## slab model of the orthorhombic Pbcn Hf0.5Zr0.5O2 (100) surface (free-standing, 8 cation layers), 4.9 x 5.7 x 5.2 Å reference cell for hkl, interleaved Hf and Zr planes, uncovered surfaces
HSE06 on r2SCAN+rVV10 geometries results
remark: not checked against measurements; it may have no barrier to the lower form; only metastable
surface energy (mean of both faces): 1.88 J/m2
energy relative to the bulk monoclinic (P21/c) phase: 518.9 meV per cation
magnitude of the difference between its faces' vacuum levels: 0.00 eV

## Co in P63/mmc, hexagonal, (20-23)-oriented surface, unreconstructed stepped surface, (10-11) terraces with closely spaced top two planes, edge termination second lowest in PBEsol energy, with 7-fold coordinated Co as its least coordinated atom
LDA on rescaled PBEsol geometries results
remark: not checked against measurements
surface energy: 3.25 J/m2
lab value: Co (phase not stated): mean surface energy 2.282 J/m² (high temperature, printed temperature unit doubtful)

## slab model of the orthorhombic Pbcn HfO2 (111) surface (free-standing, 5 cation layers), indexed with a = 4.9 Å, b = 5.7 Å, c = 5.2 Å, coverage of 1 HF per 48 Å² on each surface
PBEsol on r2SCAN+rVV10 geometries results
remark: not checked against measurements; it may have no barrier to the lower form; only metastable
surface energy (mean of both faces, relative to the crystal and free HF at 0 K): 0.56 J/m2
energy relative to the bulk monoclinic (P21/c) phase and free HF at 0 K: 302.0 meV per cation

## slab model of the orthorhombic Pca21 ZrO2 (010) surface (free-standing, 6 cation layers), c as the polar axis, biaxial strain of -1.5%, no adsorbates
one-shot HSE06 on r2SCAN+rVV10 orbitals and geometries results
remark: not checked against measurements; it may have no barrier to the lower form; only metastable
surface energy (mean of both faces, relative to the equally strained crystal): 1.82 J/m2
energy relative to the bulk monoclinic (P21/c) phase without strain: 571.0 meV per cation